* AlZn₂Cd₂LiS₆ in P1, gap: HSE06, wavelength: 589, thickness: 500: r2SCAN with independent particles and HSE06's gap, at 589 nm refractive index at 589 nm (for photon energies below the direct gap) 2.29, birefringence at 589 nm (if below the direct band gap) 0.028
* Sr9Lu3ScGa2O18 in P-3c1, gap: HSE06, wavelength: 589, thickness: 500: r2SCAN with independent particles and HSE06's gap, at 589 nm refractive index at 589 nm (for photon energies below the direct gap) 1.94, birefringence at 589 nm (if below the direct band gap) 0.074
* VBeLiO₄ in I-4, gap: HSE06, wavelength: 589, thickness: 500: r2SCAN+U with independent particles and HSE06's gap, at 589 nm refractive index at 589 nm (for photon energies below the direct gap) 1.95, birefringence at 589 nm (if below the direct band gap) 0.050
* Ba7Sr6Hg(O2)14 in P-1, gap: HSE06, wavelength: 589, thickness: 500: r2SCAN with independent particles and HSE06's gap, at 589 nm refractive index at 589 nm (for photon energies below the direct gap) 1.86, birefringence at 589 nm (if below the direct band gap) 0.165
* Tl3Y5O12 in R-3, gap: HSE06, wavelength: 589, thickness: 500: r2SCAN with independent particles and HSE06's gap, at 589 nm refractive index at 589 nm (for photon energies below the direct gap) 2.14, birefringence at 589 nm (if below the direct band gap) 0.032
* LiCuP2N4 in I-4, gap: HSE06, wavelength: 589, thickness: 500: r2SCAN with independent particles and HSE06's gap, at 589 nm refractive index at 589 nm (for photon energies below the direct gap) 2.18, birefringence at 589 nm (if below the direct band gap) 0.004